Calculated properties

band alignment in G0W0 (on r2SCAN's bands) predicts that the (111) facet of Cs₂NaTlF₆ in Fm-3m has an ionisation energy by G0W0 of 8.74 eV and an electron affinity by G0W0 at the most stable face of 1.55 eV.

band alignment in G0W0 (on r2SCAN's bands) gives the (010) surface of TlBiO2(NO3)2 in P2/c an ionisation energy by G0W0 of 9.42 eV and an electron affinity by G0W0 at the most stable face of 6.23 eV.

band alignment in G0W0 (on r2SCAN's bands) gives the (100) surface of PbTeO3 in I4mm (atoms: as cut) an ionisation energy by G0W0 of 6.43 eV and an electron affinity by G0W0 of 3.45 eV.

band alignment in G0W0 (on r2SCAN's bands) predicts that the (010) surface of Tl2AlTeI3 in P-1 has an ionisation energy by G0W0 of 6.14 eV and an electron affinity by G0W0 at the most stable face of 3.13 eV.

band alignment in G0W0 (on r2SCAN's bands) gives the (0001) surface of Ca2Ga2Se2S3 in P-3m1 an ionisation energy by G0W0 of 6.95 eV and an electron affinity by G0W0 at the most stable face of 4.56 eV.

band alignment in G0W0 (on r2SCAN's bands) predicts that the (011) facet of ZnCrO₄ in Cmcm has an ionisation energy by G0W0 of 9.01 eV and an electron affinity by G0W0 at the most stable face of 5.20 eV.

band alignment in G0W0 (on r2SCAN's bands) predicts that the (0001) facet of GaAlSeS₂ in R-3m has an ionisation energy by G0W0 of 8.46 eV and an electron affinity by G0W0 at the most stable face of 5.48 eV.

band alignment in G0W0 (on r2SCAN's bands) predicts that the (001) facet of BaAg₂GeS₄ in I-42m has an ionisation energy by G0W0 of 5.70 eV and an electron affinity by G0W0 at the most stable face of 3.98 eV.

band alignment in G0W0 (on r2SCAN's bands) predicts that the (0001) facet of Tl₂BaXeSe₂ in R-3m has an ionisation energy by G0W0 of 5.30 eV and an electron affinity by G0W0 of 2.13 eV.

band alignment in G0W0 (on r2SCAN's bands) predicts that the (0001) facet of TlSbO₃ in R-3 has an ionisation energy by G0W0 of 6.52 eV and an electron affinity by G0W0 at the most stable face of 2.41 eV.

band alignment in G0W0 (on r2SCAN's bands) gives the (100) surface of Be2TeSe in P-4m2 an ionisation energy by G0W0 of 6.63 eV.

band alignment in G0W0 (on r2SCAN's bands) gives the (001) facet of matlockite-type BiOI an ionisation energy by G0W0 of 7.56 eV and an electron affinity by G0W0 at the most stable face of 4.79 eV.

band alignment in G0W0 (on r2SCAN's bands) gives the (001) facet of HfNAt in Pmmn an ionisation energy by G0W0 of 6.22 eV and an electron affinity by G0W0 at the most stable face of 3.65 eV.

band alignment in G0W0 (on r2SCAN's bands) predicts that the (010) surface of KInClF3 in Cmcm has an ionisation energy by G0W0 of 10.04 eV and an electron affinity by G0W0 at the most stable face of 2.07 eV.

band alignment in G0W0 (on r2SCAN's bands) predicts that the (010) surface of PbTiO4 in P2/c has an ionisation energy by G0W0 of 7.76 eV and an electron affinity by G0W0 at the most stable face of 4.83 eV.

band alignment in G0W0 (on r2SCAN's bands) gives the (0001) facet of PbCdCl₆ in P312 an ionisation energy by G0W0 of 9.67 eV and an electron affinity by G0W0 at the most stable face of 6.11 eV.

band alignment in G0W0 (on r2SCAN's bands) predicts that the (001) surface of Si2O3Cl2 in C2 has an ionisation energy by G0W0 of 10.88 eV and an electron affinity by G0W0 at the most stable face of 1.16 eV.

band alignment in G0W0 (on r2SCAN's bands) predicts that the (001) facet of LaAu₃O₆ in C2/m has an ionisation energy by G0W0 of 6.63 eV and an electron affinity by G0W0 at the most stable face of 4.19 eV.

Measurements on MoO3 (Pnma) find an ionisation energy of 9.5 eV and an electron affinity of 6.4 eV. band alignment in G0W0 (on r2SCAN's bands) gives the (11-20) facet of MoO₃ in R3c an ionisation energy by G0W0 of 9.61 eV and an electron affinity by G0W0 at the most stable face of 5.58 eV.

band alignment in G0W0 (on r2SCAN's bands) predicts that the (0001) facet of PbSb₂O₆ in P-31m has an ionisation energy by G0W0 of 6.71 eV and an electron affinity by G0W0 at the most stable face of 2.76 eV.

G0W0 from r2SCAN, with the vacuum from r2SCAN predicts that the (001) surface of YBi2TcO8 in C2/m has an ionisation energy by G0W0 of 8.65 eV and an electron affinity by G0W0 of 5.15 eV.

band alignment in G0W0 (on r2SCAN's bands) gives the (100) facet of LiGeBO₄ in I-4 an ionisation energy by G0W0 of 11.26 eV and an electron affinity by G0W0 at the most stable face of 3.02 eV.

band alignment in G0W0 (on r2SCAN's bands) predicts that the (010) facet of LiInF₄ in Pbcn (against: InP) has an ionisation energy by G0W0 of 12.11 eV, an electron affinity by G0W0 of 3.21 eV, a barrier for electrons from InP by G0W0 of 1.33 eV, a barrier for holes from InP by G0W0 of 6.13 eV and a limiting barrier from InP by G0W0 of 1.33 eV.

band alignment in G0W0 (on r2SCAN's bands) gives the (110) facet of MgSn₂O₅ in Cmcm an ionisation energy by G0W0 of 8.55 eV and an electron affinity by G0W0 at the most stable face of 4.11 eV.

band alignment in G0W0 (on r2SCAN's bands) predicts that the (11-1) facet of ordered Sn₀.₅Ge₀.₅O₂ in P2₁/c has an ionisation energy by G0W0 of 9.24 eV and an electron affinity by G0W0 at the most stable face of 5.60 eV.

band alignment in G0W0 (on r2SCAN's bands) predicts that the (011) facet of GaSbO₄ in P2₁/c has an ionisation energy by G0W0 of 9.47 eV and an electron affinity by G0W0 at the most stable face of 5.76 eV.

Measurements on PbTiO3 (P4mm) find an ionisation energy of 6.9 eV (valence band maximum relative to vacuum). band alignment in G0W0 (on r2SCAN's bands) gives the (100) facet of tetragonal PbTiO₃ in P4mm an ionisation energy by G0W0 of 6.12 eV and an electron affinity by G0W0 at the most stable face of 2.71 eV.

band alignment in G0W0 (on r2SCAN's bands) gives the (110) facet of B2 TlCl an ionisation energy by G0W0 of 6.80 eV and an electron affinity by G0W0 of 3.16 eV.

band alignment in G0W0 (on r2SCAN's bands) gives the (110) facet of ZnInIO₆ in P4₂nm an ionisation energy by G0W0 of 9.84 eV and an electron affinity by G0W0 at the most stable face of 7.02 eV.

band alignment in G0W0 (on r2SCAN's bands) predicts that the (10-10) facet of ThAlCN in P6₃mc has an ionisation energy by G0W0 of 4.43 eV and an electron affinity by G0W0 at the most stable face of 2.16 eV.

band alignment in G0W0 (on r2SCAN's bands) gives the (001) facet of LiInGeO₄ in P4₁22 an ionisation energy by G0W0 of 9.73 eV and an electron affinity by G0W0 at the most stable face of 4.91 eV.

band alignment in G0W0 (on r2SCAN's bands) gives the (0001) facet of Li₂PbCl₆ in R-3 an ionisation energy by G0W0 of 9.78 eV and an electron affinity by G0W0 at the most stable face of 5.81 eV.